DFT results

Calculations on OH on O-terminated TiN(111), with a full O layer occupying the next N layer's sites (coverage 1.08 per nm², intact) with vdW-DF2 (remark: not checked against measurements; an idealized termination; a bond of the surface opens) yield an adsorption energy (negative if bound) of -4.42 eV.
Calculations on SiCl₄ on α-cristobalite SiO₂(101) with 4.9 single silanols per nm² (coverage 0.61 per nm², intact) with r²SCAN+rVV10 (remark: this method missed its lab check) yield an adsorption energy (negative if bound) of -0.42 eV.
Calculations on CH₃Cl on Mo(321) with optB88-vdW//rev-vdW-DF2 (remark: the same calculation in rev-vdW-DF2 missed its lab check) yield an adsorption energy (negative if bound) of -0.89 eV and a formation energy (against CH4(g), HCl(g) and H2(g)) of -0.07 eV.
Calculations on SiH₂I₂ adsorbed on the Co/Si-terminated CoSi₂(110) surface with r²SCAN+rVV10//rev-vdW-DF2 (remark: the same calculation in rev-vdW-DF2 missed its lab check) yield an adsorption energy (negative if bound) of -1.06 eV and a formation energy (against HI(g), SiH4(g) and H2(g)) of -2.46 eV.